Computed values

Task: estimate the scalar-relativistic r2SCAN result for an isolated pair of neutral Ag and Cd atoms (lowest electronic state found, positive if the Cd end is positive).
Answer: μ(R = 0.35 Å) -0.27 D, μ(R = 0.4 Å) -0.46 D, μ(R = 0.45 Å) -0.59 D, μ(R = 0.5 Å) -0.44 D, μ(R = 0.6 Å) 0.44 D and μ(R = 0.7 Å) 0.45 D

Q: What does scalar-relativistic r2SCAN give for a neutral B atom interacting with a neutral F atom in vacuum (lowest state identified, negative values mean the fluorine end is negative)?
A: The μ(R = 0.6 Å) is 3.04 D, the μ(R = 0.7 Å) is 2.93 D, the μ(R = 0.8 Å) is 2.74 D, the μ(R = 0.9 Å) is 2.49 D, the μ(R = 1 Å) is 2.18 D and the μ(R = 1.1 Å) is 1.81 D.

Task: estimate the scalar-relativistic r2SCAN result for an isolated pair of neutral K and Kr atoms (lowest electronic state found, positive if the Kr end is positive).
Answer: μ(R = 0.6 Å) -0.18 D, μ(R = 0.7 Å) -0.62 D, μ(R = 0.8 Å) -0.48 D, μ(R = 0.9 Å) -0.35 D, μ(R = 1 Å) 0.30 D and μ(R = 1.1 Å) 0.25 D

Q: What does ωB97M-V without VV10//ωB97X-D3(BJ) give for gaseous SiHCl2 (name: dichlorosilyl radical)?
A: The molecular dipole moment is 1.06 D.

Task: estimate the ωB97X-D3(BJ) result for gaseous Mo(CH2CHCH2)(CH3O)(CO)2.
Answer: molecular dipole moment 3.18 D

Task: estimate the PBE0-D3(BJ) result for gaseous BMe3(OMe2).
Answer: dipole moment μ 3.61 D, energy of the highest occupied molecular orbital -7.55 eV, theoretical HOMO-LUMO energy gap 7.22 eV, E_ZPVE 518.0 kJ mol⁻¹, standard absolute molar entropy, 298 K 412 J/(mol K) and calculated harmonic wavenumber of the strongest IR absorption band 914 1/cm

Q: What does ωB97M-V without VV10//ωB97X-D3(BJ) give for gaseous WBr3 (name: tungsten tribromide)?
A: The molecular dipole moment is 0.00 D.

Task: estimate the ωB97M-V without VV10//ωB97X-D3(BJ) result for gaseous Os(OH)3 (name: trihydroxoosmium).
Answer: molecular dipole moment 1.28 D

Task: estimate the scalar-relativistic r2SCAN result for a neutral Mg atom interacting with a neutral Au atom in vacuum (lowest state identified, negative values mean the gold end is negative).
Answer: μ(R = 0.6 Å) 1.06 D, μ(R = 0.7 Å) 0.85 D, μ(R = 0.8 Å) 1.88 D, μ(R = 0.9 Å) 2.10 D, μ(R = 1 Å) -0.84 D and μ(R = 1.1 Å) -0.48 D

Task: estimate the PBE0-D3(BJ) result for gaseous IrCp(CO)(SMe2).
Answer: dipole moment μ 2.87 D, energy of the highest occupied molecular orbital -5.08 eV, theoretical HOMO-LUMO energy gap 4.74 eV, E_ZPVE 448.8 kJ mol⁻¹, standard absolute molar entropy, 298 K 467 J/(mol K) and calculated harmonic wavenumber of the strongest IR absorption band 2026 1/cm

Q: What does scalar-relativistic r2SCAN give for a neutral C atom interacting with a neutral Tl atom in vacuum (lowest state identified, negative values mean the thallium end is negative)?
A: The μ(R = 1.1 Å) is 0.90 D, the μ(R = 1.2 Å) is 1.47 D, the μ(R = 1.3 Å) is 1.93 D, the μ(R = 1.4 Å) is 2.28 D, the μ(R = 1.5 Å) is 2.55 D and the μ(R = 1.6 Å) is 2.77 D.

Task: estimate the PBE0-D3(BJ) result for gaseous SiH2(py) (py: pyridine).
Answer: dipole moment μ 6.09 D, energy of the highest occupied molecular orbital -5.04 eV, theoretical HOMO-LUMO energy gap 3.00 eV, E_ZPVE 279.1 kJ mol⁻¹, standard absolute molar entropy, 298 K 342 J/(mol K) and calculated harmonic wavenumber of the strongest IR absorption band 2024 1/cm

Q: What does PBE0-D3(BJ) give for gaseous GeCp2?
A: The dipole moment μ is 0.10 D, the energy of the highest occupied molecular orbital is -6.26 eV, the theoretical HOMO-LUMO energy gap is 5.78 eV, the E_ZPVE is 436.9 kJ mol⁻¹, the standard absolute molar entropy, 298 K is 426 J/(mol K) and the calculated harmonic wavenumber of the strongest IR absorption band is 813 1/cm.

Q: What does PBE0-D3(BJ) give for gaseous Si(nPr)(OMe)3?
A: The dipole moment μ is 0.99 D, the energy of the highest occupied molecular orbital is -7.83 eV, the theoretical HOMO-LUMO energy gap is 7.65 eV, the E_ZPVE is 585.2 kJ mol⁻¹, the standard absolute molar entropy, 298 K is 517 J/(mol K) and the calculated harmonic wavenumber of the strongest IR absorption band is 1147 1/cm.

Task: estimate the PBE0-D3(BJ) result for gaseous ScCp2Me.
Answer: dipole moment μ 1.61 D, energy of the highest occupied molecular orbital -6.27 eV, theoretical HOMO-LUMO energy gap 4.90 eV, E_ZPVE 531.5 kJ mol⁻¹, standard absolute molar entropy, 298 K 454 J/(mol K) and calculated harmonic wavenumber of the strongest IR absorption band 807 1/cm

Task: estimate the ωB97M-V without VV10//ωB97X-D3(BJ) result for gaseous Fe(CO)4(NCMe) (name: (acetonitrile)tetracarbonyliron).
Answer: molecular dipole moment 7.05 D

Q: What does scalar-relativistic r2SCAN give for a neutral Sr atom interacting with a neutral Cs atom in vacuum (lowest state identified, negative values mean the cesium end is negative)?
A: The μ(R = 0.35 Å) is -1.84 D, the μ(R = 0.4 Å) is 0.17 D, the μ(R = 0.45 Å) is -1.39 D, the μ(R = 0.5 Å) is -2.20 D, the μ(R = 0.6 Å) is -2.04 D and the μ(R = 0.7 Å) is 0.68 D.

Task: estimate the PBE0-D3(BJ) result for gaseous BCl2(OtBu).
Answer: dipole moment μ 3.06 D, energy of the highest occupied molecular orbital -8.60 eV, theoretical HOMO-LUMO energy gap 8.29 eV, E_ZPVE 350.5 kJ mol⁻¹, standard absolute molar entropy, 298 K 404 J/(mol K) and calculated harmonic wavenumber of the strongest IR absorption band 1425 1/cm

Q: What does PBE0-D3(BJ) give for gaseous Si(OMe)3(O2CH)?
A: The dipole moment μ is 1.74 D, the energy of the highest occupied molecular orbital is -8.36 eV, the theoretical HOMO-LUMO energy gap is 8.05 eV, the E_ZPVE is 403.8 kJ mol⁻¹, the standard absolute molar entropy, 298 K is 494 J/(mol K) and the calculated harmonic wavenumber of the strongest IR absorption band is 1156 1/cm.

Task: estimate the ωB97M-V without VV10//ωB97X-D3(BJ) result for gaseous Ir(CO)(PMe3) (name: carbonyl(trimethylphosphine)iridium).
Answer: molecular dipole moment 5.77 D

Q: What does PBE0-D3(BJ) give for gaseous SnMe3(CH2SiMe3)?
A: The dipole moment μ is 0.19 D, the energy of the highest occupied molecular orbital is -7.29 eV, the theoretical HOMO-LUMO energy gap is 6.90 eV, the E_ZPVE is 644.4 kJ mol⁻¹, the standard absolute molar entropy, 298 K is 563 J/(mol K) and the calculated harmonic wavenumber of the strongest IR absorption band is 778 1/cm.

Task: estimate the scalar-relativistic r2SCAN result for a neutral Cr atom interacting with a neutral Cs atom in vacuum (lowest state identified, negative values mean the cesium end is negative).
Answer: μ(R = 0.3 Å) 0.78 D, μ(R = 0.35 Å) 0.17 D, μ(R = 0.4 Å) -2.56 D, μ(R = 0.45 Å) -2.07 D, μ(R = 0.5 Å) -2.18 D and μ(R = 0.6 Å) -2.62 D

Q: What does ωB97M-V without VV10//ωB97X-D3(BJ) give for gaseous Al2Me6 (name: trimethylaluminium dimer)?
A: The molecular dipole moment is 0.22 D.

Task: estimate the scalar-relativistic r2SCAN result for a neutral W atom interacting with a neutral Ir atom in vacuum (lowest state identified, negative values mean the iridium end is negative).
Answer: μ(R = 1.6 Å) -0.96 D, μ(R = 1.8 Å) -1.45 D and μ(R = 2 Å) -2.05 D

Q: What does rev-vdW-DF2 give for gaseous Ga(C7H13N)(N3)H2 (C7H13N has SMILES C1CN2CCC1CC2) (from the crystal with space group P21/c, 8 formula units per primitive cell, an ordered model of a disordered crystal)?
A: The molecular dipole moment is 7.75 D and the average Ga–N bond length is 2.025 angstrom.

Task: estimate the rev-vdW-DF2 result for gaseous Hf(C8H13O3)2(OiPr)2 (C8H13O3 has SMILES CC([O-])=CC(=O)OC(C)(C)C) (from the crystal with space group C2/c, 2 formula units per primitive cell).
Answer: molecular dipole moment 3.87 D, lowest harmonic frequency ω_min 11 1/cm and average Hf–O bond length 2.079 angstrom

Q: What does scalar-relativistic r2SCAN give for a neutral Li atom interacting with a neutral Mo atom in vacuum (lowest state identified, negative values mean the molybdenum end is negative)?
A: The μ(R = 1.4 Å) is 0.45 D, the μ(R = 1.5 Å) is -2.21 D, the μ(R = 1.6 Å) is -1.89 D, the μ(R = 1.8 Å) is -0.98 D, the μ(R = 2 Å) is -1.38 D and the μ(R = 2.2 Å) is -1.59 D.

Task: estimate the ωB97M-V without VV10//ωB97X-D3(BJ) result for gaseous BeCl2 (name: beryllium dichloride).
Answer: molecular dipole moment 0.00 D

Task: estimate the ωB97M-V without VV10//ωB97X-D3(BJ) result for gaseous CFBr (name: bromofluoromethylene).
Answer: molecular dipole moment 0.69 D and average static electronic dipole polarizability 5.68 Å³

Task: estimate the ωB97M-V without VV10//ωB97X-D3(BJ) result for gaseous Se(NMe2)(OH) (name: (dimethylamido)(hydroxo)selenium).
Answer: molecular dipole moment 1.92 D

Task: estimate the ωB97M-V without VV10//ωB97X-D3(BJ) result for gaseous MeC≡CMe (name: 2-butyne).
Answer: molecular dipole moment 0.00 D and average static electronic dipole polarizability 7.46 Å³

Q: What does ωB97M-V without VV10//ωB97X-D3(BJ) give for gaseous SbEt2 (name: diethylantimony)?
A: The molecular dipole moment is 0.93 D.